With HSE06@PBE, we obtain for ordered ZnS0.5Se0.5 in P3m1, no. 156 (+1.5% uniaxial strain along [11-20]) a calculated smallest direct gap of 2.422 eV.

With Stillinger-Weber (force field), we obtain for Cd2ZnS2Se in I-4m2, no. 119 (+1% biaxial strain in the (001) plane) an energy relative to the unstrained cell of 1.660 meV/atom and a mean in-plane stress, positive in tension of 1.100 GPa.